* (001) RhSbS surface (P213), 12.0 Å film: sX-LDA electron affinity 4.8 eV
* (11-20) ZnCN2 surface (R-3m), 9.7 Å film: DFT-HSE06 electron affinity 3.0 eV
* (001) Ba2SeTe surface (Pmmn), 9.6 Å film: DFT-r2SCAN electron affinity 2.4 eV
* MgCdZn2Se4 (Cm), (010) surface, 6.2 Å film: DFT-PBEsol electron affinity 3.8 eV
* (010) Ge3Se2Te surface (P21/m), 6.1 Å film: DFT-PBEsol electron affinity 4.4 eV
* W3MoS4Te4 (Cm), sheet, 1 layer: DFT-HSE06 electron affinity 3.6 eV
* (100) MgHg4STe4 surface (I-4m2), 6.8 Å film: DFT-PBEsol electron affinity 4.4 eV
* Hf2S3Se (P21/m), sheet, 3 layers: HSE06+D3 electron affinity 5.0 eV
* InGaP2 (R-3m), (11-20) surface, 6.0 Å film: WC electron affinity 4.6 eV
* (100) In5P2As3 surface (I-4m2), 8.5 Å film: HISS electron affinity 3.7 eV
* (010) beta-SrHN surface, 9.7 Å film: HSE12 electron affinity 1.2 eV
* Ca2PbBr6 (C2/m), sheet, 1 layer: r2SCAN+D3(BJ) electron affinity 3.2 eV
* (010) MgSnO2 surface (Ama2), 9.3 Å film: DFT-PBEsol electron affinity 2.7 eV
* WMoVSe6 (Cm), sheet, 1 layer: HSE06+D3(BJ) electron affinity 5.0 eV
* Ga3N2P (P31m), (10-10) surface, 10.2 Å film: DFT-PBEsol electron affinity 4.4 eV
* (010) Ag2SiSeTe2 surface (Cmc21), 3.7 Å film: DFT-HSE06 electron affinity 3.4 eV